Simulation summary

## Ca₅Y₃S₈ (space group #166), neutral V_Y defect, 32-atom supercell, elemental reference states
TM results
remark: doubtful: it includes the strain energy of another functional's geometry
defect formation enthalpy ΔHf: 2.1 eV

## TiTa₂Mo₅ (space group #139), neutral V_Ta defect, 32-atom supercell, elemental reference states
HSE06 results
remark: doubtful: it includes the strain energy of another functional's geometry
defect formation enthalpy ΔHf: 4.9 eV

## La₃AlO (space group #221), neutral Al_La defect, 40-atom supercell, elemental reference states
r2SCAN results
remark: doubtful
defect formation enthalpy ΔHf: 2.0 eV

## AuAg₂GeSe₄ (space group #82), neutral Ag_Ge defect, 32-atom supercell, elemental reference states
MACE-MPA-0 (machine-learned potential) results
defect formation enthalpy ΔHf: 1.9 eV

## UNi₄Al (space group #216), neutral U_Ni defect, 24-atom supercell, elemental reference states
SevenNet-0 (machine-learned potential) results
defect formation enthalpy ΔHf: 1.1 eV

## CuMnGaS3 (space group P1), neutral S vacancy (next to 1 Cu, 1 Ga and 2 Mn), 36-atom cell, from the pure elements
PBEsol results
defect formation enthalpy ΔHf: 3.1 eV

## Cd₅ZnSe₄Te₂ (space group #8), neutral V_Cd defect (site 4 of 5), 36-atom supercell, elemental reference states
r2SCAN+D3(BJ)-ATM results
defect formation enthalpy ΔHf: 3.4 eV

## In7GaTe3Se5 (space group P3m1), neutral In vacancy (site 2 of 7), 48-atom cell, from the pure elements
HSE06+D3(BJ) results
remark: doubtful: it includes the strain energy of another functional's geometry
defect formation enthalpy ΔHf: 2.5 eV

## SrPd₂SnAs (space group #129), neutral V_As defect, 30-atom supercell, elemental reference states
PBEsol results
remark: doubtful: it relaxed to a cell whose proportions differ from the given one's by over 8%
defect formation enthalpy ΔHf: 1.3 eV

## Ga₄Al₆P₅Sb₅ (space group #1), neutral V_Al defect (site 4 of 6), 40-atom supercell, elemental reference states
PBEsol results
remark: doubtful
defect formation enthalpy ΔHf: 2.0 eV

## Nb₂CrRuN₂ (space group #99), neutral V_N defect (next to 1 Cr and 5 Nb), 24-atom supercell, elemental reference states
MACE-MPA-0 (machine-learned potential) results
defect formation enthalpy ΔHf: 2.1 eV

## Ba₃Ag₈Ga₃ (space group #2), neutral V_Ba defect (18-fold site), 28-atom supercell, elemental reference states
r2SCAN results
defect formation enthalpy ΔHf: 2.1 eV

## RbScTl2I6 (space group R3), neutral Rb-on-Tl antisite (site 1 of 2), 30-atom cell, from the pure elements
PBEsol results
defect formation enthalpy ΔHf: -1.8 eV

## Co₃Ga₃Ge (space group #166), neutral V_Ga defect, 28-atom supercell, elemental reference states
PET-OMat-S (machine-learned potential) results
defect formation enthalpy ΔHf: 1.2 eV

## Ba2Pd3AgSb4 (space group P-4m2), neutral Sb vacancy (site 1 of 3), 30-atom cell, from the pure elements
PBEsol results
defect formation enthalpy ΔHf: 1.6 eV

## La₃Pt₄Zn₄ (space group #12), neutral La_Pt defect (next to 2 Zn), 33-atom supercell, elemental reference states
PBEsol results
defect formation enthalpy ΔHf: 2.9 eV

## IrAgBi₂O₈ (space group #10), neutral V_O defect (site 2 of 3), 24-atom supercell, elemental reference states
r2SCAN results
defect formation enthalpy ΔHf: 1.5 eV

## Y₄Zn₃Ga (space group #166), neutral V_Zn defect (14-fold site), 32-atom supercell, elemental reference states
HSE06 results
remark: doubtful: it includes the strain energy of another functional's geometry
defect formation enthalpy ΔHf: 1.1 eV

## Cd₅HgS₃Se₃ (space group #8), neutral V_Se defect (site 3 of 3), 36-atom supercell, elemental reference states
MACE-MPA-0+D3(BJ) (machine-learned potential) results
defect formation enthalpy ΔHf: 2.6 eV

## NbWS₂Se₂ (space group #156), neutral V_Nb defect (next to 6 Se), 48-atom supercell, elemental reference states
MS1 results
remark: doubtful: it includes the strain energy of another functional's geometry
defect formation enthalpy ΔHf: 3.9 eV

## Sc₃Cu₂Ga₉ (space group #71), neutral V_Cu defect, 42-atom supercell, elemental reference states
SevenNet-0 (machine-learned potential) results
defect formation enthalpy ΔHf: 0.2 eV

## Fe₂CoPt₃Ni₂ (space group #47), neutral V_Pt defect (next to 4 Fe, 4 Ni and 4 Pt), 32-atom supercell, elemental reference states
r2SCAN results
defect formation enthalpy ΔHf: 2.2 eV

## SnSi₅C₂Ge₄ (space group #156), neutral V_Ge defect (site 3 of 4), 36-atom supercell, elemental reference states
AM05 results
remark: doubtful: it includes the strain energy of another functional's geometry
defect formation enthalpy ΔHf: 1.7 eV

## Mg4PdAg2Sn (space group R-3m), neutral Mg vacancy (14-fold site), 32-atom cell, from the pure elements
PET-MAD-S 1.6 (machine-learned potential) results
defect formation enthalpy ΔHf: 1.1 eV